DFT results

DFT (r2SCAN) gives HgPdZr (space group Pnma, no. 62) a calculated band-gap energy of 0.00 eV.